Calculated properties

[r²SCAN+rVV10] Gd-doped polar orthorhombic Hf0.5Zr0.5O2 (Pca2₁) with Gd on 6.25% of cation sites and charge-compensating vacancies on 1.56% of O sites, (111) film, 0% biaxial strain, one Hf15Zr15Gd2O63 SQS: Bader charge of Gd (average) = 2.20 e, Bader charge of Hf (average) = 2.73 e, Bader charge of Zr (average) = 2.69 e, Bader charge of O (average) = -1.36 e